We ran r2SCAN+rVV10 on YSbTe (I4/mmm) (face: (0 0 1)) and found that its relative area of the {001} form in the equilibrium morphology is 32 %. We ran PBE on BaScSn (I4/mmm) (face: (0 0 1)) and found that its relative area of the {001} form in the equilibrium morphology is 57 %. When K2BaSnTe4 (I-42m) (face: (0 0 1)) is calculated with r2SCAN+rVV10, the relative area of the {001} form in the equilibrium morphology is 3 %. We ran r2SCAN on ZrSiS (P4/nmm) (face: (0 0 1)) and found that its relative area of the {001} form in the equilibrium morphology is 63 %.